First-principles data

* amorphous In-Zn-O with In:Zn = 1:3, Zn atom (bonded to 3 O; to 4 O without the defect; 2.30 Å from the defect) at an O vacancy (charge +2; the missing O was bonded to 1 In and 4 Zn; nearest metals Zn at 2.0 Å, Zn at 2.1 Å, Zn at 2.3 Å, In at 2.4 Å and Zn at 3.0 Å): HSE06 on r2SCAN geometries (remark: such values missed their lab check; a learned potential made the glass; includes a lasting rearrangement of the glass) C_Q (e²qQ/h) of ⁶⁷Zn 50.3 MHz